Computed values

PBEsol predicts that the neutral $\mathrm{V_{C}}$ defect in Sc$_{4}$C$_{2}$F (R$\bar{3}$m) (28 atoms per supercell) has a near-Fermi-level density of states (DOS, window half-width ≈ 0.4 eV) of 0.652 states/eV per atom.
HSE06 predicts that the $\mathrm{In_{Sn}}$ defect (site 1 of 3) in Bi$_{2}$Sn$_{3}$As$_{6}$ (Cm) (1 in every 9 substituted) has a ΔE$_{sub}$ of -0.24 eV.
HSE06 predicts that the (101) surface of RbCo2Se2 (I4/mmm) (7.4 Å film) (remark: doubtful) has an IP of 3.70 eV.
PBEsol gives the (010) facet of IrNi$_{5}$Zn$_{6}$ (Cmmm) (6.1 Å thick film) a surface energy σ of 1.87 J/m².
r2SCAN predicts that the (001) facet of Ba$_{2}$In$_{2}$O$_{5}$ (C2/m) (5.9 Å thick film) has an electron affinity of 3.43 eV.
HSE06 predicts that the (11$\bar{2}$0) facet of Pb$_{4}$CdS$_{3}$Se$_{2}$ (R3m) (6.2 Å thick film) (remark: doubtful: the cell's symmetry or starting geometry may have kept it from a lower structure) has an IP of 5.05 eV.
r2SCAN+SOC gives the (11$\bar{2}$0) facet of CdSnAsSb (R3m) (4.4 Å thick film) a computed direct band gap of 1.072 eV.
SevenNet-l3i5 (machine-learned potential) predicts that MgNi$_{2}$Pd$_{2}$Ag$_{4}$ (Immm) has an average volume per atom of 15.8 A^3/atom.